DFT results

| Crystal | System | Theory | Remark | Ionisation energy (from the bulk band edge, mean of both faces) [eV] |
|---|---|---|---|---|
| M-phase (P21/c) ZrO<sub>2</sub> (-101) film with 8 layers of metal ions and vacuum on both sides | under -1.5% biaxial strain, clean surfaces | HSE06 on r²SCAN+rVV10 geometries | this method missed its lab check; the k-mesh can miss a band edge | 7.47 |
| substrate-free ultrathin HfO<sub>2</sub> film (polar orthorhombic Pmn21 parent phase, (110) orientation, 5 cation layers) | indices based on a 3.4 × 5.1 × 3.8 Å unit cell, bare surfaces | r²SCAN+rVV10 | the same calculation in HSE06 missed its lab check; the k-mesh can miss a band edge | 7.18 |